Simulation summary

Crystal & Symmetry & Theory & Volume [Å³/atom] \\
\hline
PrMg₂Zn₄ & P4/nmm, No. 129 & r2SCAN & 19.2 \\